Ni2PtF8 (110) (C2/m), 10.8 Å thin film | HISS (remark: not the ground state) | calculated band gap 5.4 eV
Zr3RhN, (110) film, about 9 Å thick (on the ordered crystal's own axes) | OFR2 | calculated band gap 0.0 eV